Simulation summary

- amorphous oxide with a metal composition of In:Ga:Zn = 1:4:1, O atom (bonded to 2 Ga; 2.61 Å from the defect) at an O vacancy holding one H (charge +1; as H on metal; the missing O was bonded to 2 Ga and 1 Zn; nearest metals Ga at 1.7 Å, Ga at 2.2 Å, Zn at 2.7 Å, Ga at 2.9 Å and Ga at 3.5 Å): DFT-r2SCAN (remark: not checked against measurements; a learned potential made the glass; without the cell's charged background, about 0.2 eV higher per unit of positive charge; with the core hole its sign may differ) initial-state O 1s binding-energy shift (relative to its element's mean in the defect-free film) -0.12 eV, initial-state O 1s binding-energy shift (relative to the same atom without the defect) 0.21 eV